1. Pt₃Sn₄ (#166), neutral Sn-site vacancy (6-fold site), 28-atom cell: HSE06 DOS within ~0.4 eV of EF 0.294 states/eV per atom
2. Pt4Ti3PdSi2Ge2 (I4mm): r2SCAN DOS within ~0.4 eV of EF 0.459 states/eV per atom, energy relative to the composition-weighted average of Pt₂Pd₂SiGe and Pt₂Ti₂SiGe in their P4mm forms 35.49 meV atom⁻¹
3. TaW₃Se₅Te₃ (#156): HSE06 DOS within ~0.4 eV of EF 0.187 states/eV per atom
4. V₂W₃C₂N₃ (#156), Sb-for-W substitution (site 3 of 3), 1 in 12: r2SCAN DOS within ~0.4 eV of EF 0.267 states/eV per atom
5. MnCoP₆ (#12): LDA DOS within ~0.4 eV of EF 0.431 states/eV per atom, spin polarization P close to the Fermi level -75.35 %, largest local spin magnetic moment μ_spin 1.742 Bohr magnetons
6. ZnIn2 (Fm-3m), Tl substituting for In, 1 in 16: HSE06 (remark: doubtful) DOS within ~0.4 eV of EF 0.274 states/eV per atom
7. TiVCrMn (P4mm), Fe substituting for Mn, 1 in 8: HSE06 DOS within ~0.4 eV of EF 0.785 states/eV per atom
8. Pd₄NiAlP (#123), Zn-for-Pd substitution, 1 in 16: HISS DOS within ~0.4 eV of EF 0.215 states/eV per atom